DFT results

Q: What does r2SCAN+D3(BJ) give for trigonal VHf2S4Se2 (No. 164)?
A: The unit cell dimension a is 3.568 Å and the c-axis length is 17.80 Å.

Task: estimate the PBEsol result for the (110) surface plane of orthorhombic B2NP (No. 26) (5.0 Å slab).
Answer: EA 3.4 eV

Task: estimate the TPSS result for a sheet of orthorhombic ScSCl (No. 59) (layer count 1).
Answer: E_vac − E_VBM 6.8 eV

Q: What does PBEsol give for the (110) surface plane of tetragonal CsIF (No. 139) (12.3 Å slab)?
A: The EA is 3.0 eV.

Task: estimate the SevenNet-l3i5 (machine-learned potential) result for the (010) surface of CuVO3 (Cm) (7.8 Å film).
Answer: surface energy per unit area 0.6 J/m^2

Q: What does PBEsol+DMFT give for tetragonal CoAg2Ba2O2Se2 (No. 139)?
A: The largest local d moment surviving at long times in the paramagnet is 2.684 μ_B and the maximum instantaneous local moment of a d shell is 2.739 μ_B.

Q: What does r2SCAN+D3(BJ)-ATM give for a neutral vanadium vacancy (Vac(V)) (3-fold site) in hexagonal V3NbTa2N6 (No. 174) (36-atom host supercell, chemical potentials taken from the elemental phases)?
A: The E_form is 4.4 eV.

Q: What does PBEsol give for a neutral strontium vacancy (V(Sr)) (next to 1 S and 5 Se) in monoclinic ordered SrS0.25Se0.75 (No. 13) (calculated in a cell of 32 atoms) (remark: doubtful: the moment doesn't fit the electron count, so bands are partly filled on this k-mesh)?
A: The net spin magnetisation per cell is 1.453 μ_B and the largest local spin magnetic moment μ_spin is 0.202 μ_B.

Q: What does rMS-RPBEl give for a neutral Ga-on-Sc antisite in Sc2In3GaN6 (C2/m) (36-atom cell, from the pure elements) (remark: doubtful: it includes the strain energy of another functional's geometry)?
A: The E_form is 3.8 eV.

Task: estimate the PBEsol result for the (100) surface plane of orthorhombic ZnCd4STe4 (No. 44) (8.9 Å slab) (remark: doubtful: the cells may differ in a second way, such as a distortion that only some of them made, so their differences needn't come from the stated change).
Answer: surface energy per unit area 0.3 J/m^2

Q: What does BEEF-vdW give for W substituting for Au in β-Ti3Au (Pm-3n) (1 in 8)?
A: The substitution energy is 1.4 eV.

Task: estimate the PBEsol+SOC result for the (10-11) surface plane of rhombohedral Y3Se2 (No. 167) (14.2 Å slab).
Answer: electron work function 3.1 eV